DFT (PBEsol) run on rocksalt SrTe (No. 225) finished: static dielectric constant = 11.5
DFT (PBEsol) run on ScInGa2O6 (No. 156), 6 GPa finished: static dielectric constant = 19.1